ZrPt2Zn (space group Fm-3m, #225) by r2SCAN meta-GGA => mass density 13.70 g/cm3, nearest-neighbor distance averaged over all atoms 2.781 Å, cell parameter a 6.424 Å, ⟨d⟩ from the Pt site to its 8 NNs 2.781 Å
AgHg2GaSe2S2 (space group Cm, #8) by r2SCAN meta-GGA => atomic volume 25 Å³ per atom
Zr6C2N (space group P-31m, #162) by HSE12s => atomic volume 17 Å³ per atom
K2CaMgF6 (space group Fm-3m, #225), fixed Rb2CaMgF6 cell by HSE06 hybrid DFT => theoretical direct gap E_g,dir 8.747 eV
TlAgCd2F4Cl2 (space group I4mm, #107), at 1 GPa by GGA-PBEsol => atomic volume 20 Å³ per atom
ordered Sc0.75In0.25N (space group I4/mmm, #139), at 3 GPa by GGA-PBEsol => atomic volume 11 Å³ per atom
LiTiTe2 (space group P-3m1, #164) by DFT-LDA => magnetic moment per atom 0.0 μB/atom
Ba3LaO4 (space group C2/m, #12), (001) in-plane biaxial strain of -1.5% by HSE06 hybrid DFT => atomic volume 19 Å³ per atom
Mg2LiInSe4 (space group Cm, #8) by SG4 => enthalpy of formation -1.0 eV/atom
LaTiZnGe2 (space group I-4m2, #119) by HSE06 hybrid DFT => theoretical E_gap 0.0 eV
SrGaTlS4 (space group P4/nbm) by r2SCAN meta-GGA (remark: without LO-TO splitting) => highest optical phonon frequency at Γ 355 cm-1
La4S2TeSeH4 (space group C2/m, #12) by r2SCAN meta-GGA => static dielectric constant ε_0 15